DFT results

Ba2SrCaS4 (P2/m) by PET-MAD-S 1.6+D3(BJ) (machine-learned potential) -> lowest optical phonon at the zone centre (negative if imaginary) 73.48 cm⁻¹, mean lattice thermal conductivity at 300 K 4.717 W/(m K), mean lattice thermal conductivity at 300 K with a single isotope of each element 4.744 W/(m K)